- 6H-SrMnO3 in P63/mmc, neutral O vacancy: r2SCAN+U ΔM_tot per vacancy 0.00 μ_B
- Y3SiN2 in P63/mmc: r2SCAN average volume per atom 17.5 Å³ per atom
- Co4GaGe3 in R3, no spin: r2SCAN D_calc 9.06 g/cm³, cohesive energy (E_coh) 4.22 eV atom⁻¹, electronic density of states at the Fermi level N(EF) 1.011 per eV per atom
- cobalt ludwigite (Co3O2(BO3)): r2SCAN+U net magnetization 0.33 μ_B/atom
- BaGe in Cmcm: r2SCAN+rVV10 B0 35 GPa
- Ti2FeCoSb2 in R3m, (01-15) facet: r2SCAN γ_surf 1.73 J/m2
- Sr2PtCu in P21/m, neutral Cu vacancy defect: r2SCAN ΔM_tot per vacancy 0.00 μ_B
- YAg2Zn3 in P6/mmm, (0001) facet: r2SCAN (remark: on the YAg2 side of (0001), C next to Y, H to Ag and Y) r²SCAN barrier height Eb for dissociative chemisorption of gaseous CH4 1.407 eV, r2SCAN activation energy for dissociation of adsorbed CH4 1.50 eV, r²SCAN transition state energy for dissociative chemisorption of CH4 1.41 eV
- Tm2Ni2In in Cmmm: r2SCAN B0 90 GPa
- Na2ZnSe2 in Ibam: r2SCAN+rVV10 average volume per atom 23.0 Å³ per atom
- LiIrSn4 in I4/mcm: r2SCAN+rVV10 B0 85 GPa
- BaZn2O3 in Immm: derived from HSE06, and from the study of self-trapping (r2SCAN, with the carrier's self-interaction removed), with any spin-orbit correction computed separation of the self-trapped hole level from the CBM (any SOC correction included in the gap) 2.13 eV
- ZnAu2SnTe3S in Cm: r2SCAN+rVV10 average volume per atom 28.5 Å³ per atom
- wolframite-type InVO4 in P2/c, (010) facet: r2SCAN γ_surf 0.67 J/m2
- MgZrO3 in R3c: r2SCAN's bands and phonons, by Fröhlich's formula Fröhlich parameter max(αe, αh) with r²SCAN phonons 6.7
- Ba3Pb2MgO8 in Pm, (011) facet: r2SCAN γ_surf 0.57 J/m2